First-principles data

When Hf4NbMoSe6Te6 [P1, No. 1] is calculated with HSE06 (remark: doubtful: it includes the strain energy of another functional's geometry), the formation energy is -0.97 eV per atom.
When TaV2Nb2Si10 [I4/mmm] is calculated with MACE-MPA-0 (machine-learned potential), the GH is 108.7 GPa, the E_VRH is 275.8 GPa, the elastic stiffness c11 is 255.1 GPa, the elastic stiffness c12 is 166.3 GPa, the elastic stiffness c13 is 123.5 GPa and the elastic stiffness c33 is 490.3 GPa.